Calculated properties

LaNaOSe (P4/nmm, no. 129)
functional: HSE06
average electron effective mass: 0.31 m₀

LuInNb2O8 (Cm, no. 8)
functional: r²SCAN
average electron effective mass: 1.47 m₀

Ba3SeO6 (R-3)
functional: LDA
average electron effective mass: 0.59 m₀

SnHfO3 (R3m)
functional: LDA
average electron effective mass: 0.37 m₀

Al2SiS (I-42d, no. 122)
functional: PBEsol
average electron effective mass: 0.33 m₀

Ag2HgSnSeS3 (Cm)
functional: HSE06
average electron effective mass: 0.11 m₀

AuScO2 (R-3m, no. 166)
functional: OFR2
average electron effective mass: 0.61 m₀

Al2SSe2 (Imm2)
functional: rMGGAC
average electron effective mass: 0.39 m₀

MgCu2SiS4 (I-42m, no. 121)
functional: r²SCAN
average electron effective mass: 0.28 m₀

Rb2MgSiS4 (I-42m, no. 121)
functional: PBEsol
average electron effective mass: 0.29 m₀

BaScAgSe3 (Cmcm)
functional: GAM
average electron effective mass: 0.94 m₀

Rb4ClBr3 (Pm-3m, no. 221)
functional: r²SCAN
average electron effective mass: 0.40 m₀

AlNbO4 (aluminium niobate) (F-43m, no. 216)
functional: SCAN
average electron effective mass: 2.48 m₀

Lu4Te5S (Pm, no. 6)
functional: PBEsol
remark: doubtful
average electron effective mass: 0.41 m₀

BaGe2Br6 (C2/m, no. 12)
functional: EV93
average electron effective mass: 0.63 m₀

NaAlTe2 (P-3m1, no. 164)
functional: r²SCAN
average electron effective mass: 0.34 m₀

YSc4AlN6 (P-3m1, no. 164)
functional: r²SCAN
average electron effective mass: 0.28 m₀

Na2SnTeO6 (R3)
functional: r²SCAN
average electron effective mass: 0.42 m₀

BePb2Zn2Te5 (R3m, no. 160)
functional: HISS
average electron effective mass: 0.55 m₀

HfPt2S6 (R-3, no. 148)
functional: HSE06+D3(BJ)
average electron effective mass: 0.67 m₀

KNaLi2Be4SbP3 (Cm, no. 8)
functional: r²SCAN
average electron effective mass: 0.70 m₀

CsRbLi4As2 (Pmm2, no. 25)
functional: PBEsol+D3(BJ)
average electron effective mass: 0.22 m₀

Al4SeS3Cl4 (P3m1, no. 156)
functional: rSCAN
remark: doubtful
average electron effective mass: 0.45 m₀

CaPb4S5 (Immm, no. 71)
functional: r²SCAN
average electron effective mass: 0.28 m₀

YScIn2N4 (I-4m2, no. 119)
functional: r²SCAN
average electron effective mass: 0.21 m₀

Na6S2Se (I4/mmm, no. 139)
functional: PBEsol
average electron effective mass: 0.26 m₀

ThTeF2 (Pmmn, no. 59)
functional: MS0
remark: doubtful
average electron effective mass: 2.16 m₀

MgSnTe2 (P3m1, no. 156)
functional: PBEsol
remark: doubtful
average electron effective mass: 0.28 m₀

BeHgZn2S4 (I-42m, no. 121)
functional: r2SCAN+D3(BJ)
average electron effective mass: 0.24 m₀

Mg2HgZn2Te5 (R3m)
functional: r²SCAN
average electron effective mass: 0.11 m₀

In2GaPAs2 (I-4m2, no. 119)
functional: HSE06
average electron effective mass: 0.05 m₀

ZnBe4S2Se3 (Imm2)
functional: r²SCAN
average electron effective mass: 0.44 m₀